DFT results

α-cristobalite SiO2(101) with 4.9 single silanols per nm², band of the O-H stretch of weakly hydrogen-bonded OH bonded to Si (one mode per cell) at the reacting site before the step O-HfCl3* + NH3 → O-HfCl2(NH2)* + HCl (earlier: HfCl4 binds at O-H and loses Cl as HCl), 1.6 nm² cell | GGA-PBEsol | average length of the stretching bonds 0.977 Å